First-principles data

1. Ti3Cu2 in I4/mmm, (110) surface, 6.5 Å film: PBEsol surface energy 1.94 J/m²
2. Sc2NiCu6 in C2/m: r²SCAN density of states within about 0.2 eV of the Fermi level 0.385 states/eV per atom
3. D03 Cu3Al, Mg(Cu) (next to 4 Al and 4 Cu), sublattice concentration 1/24: HSEsol density of states within about 0.4 eV of the Fermi level 0.227 states/eV per atom
4. TiCo3Al2 in Cmmm: PBEsol density of states within about 0.4 eV of the Fermi level 0.587 states/eV per atom, spin polarisation near the Fermi level 19.15 %, largest spin moment on one atom 0.347 μB
5. Nb2Te in P4/nmm, neutral V(Nb) (13-fold site), Te-rich limit, 24-atom supercell: HSE06+D3(BJ) (remark: doubtful: it includes the strain energy of another functional's geometry) formation energy 1.98 eV
6. Ag2GaAlO4 in I-4, neutral H(i), relative to the pure elements, supercell of 32 atoms: r²SCAN formation energy 0.64 eV
7. Ca5As4P4 in C2/m, (010) surface, slab thickness = 12.1 Å: r²SCAN surface energy 0.64 J/m²
8. Ga2SeS in Pmn21, Bi(Se) (site 1 of 2), sublattice concentration 1/8: rVV10 (remark: doubtful) substitution energy 2.12 eV